Simulation summary

According to HSE06+D3, Hf3 S8 Zr1 in R-3m, #166 has a volume of 23 Å³/atom.
At the DFT-r2SCAN level, Ta2Se5 in C2/c shows a volume of 25 Å³/atom.